B2 ZrOs: calculated and measured properties

### Superconducting temperature
| source | value | notes |
|---|---|---|
| PBEsol+SOC | 0 K | calculated |
| r2SCAN meta-GGA | 0 K | calculated |
| expt. | 1.5 K | - |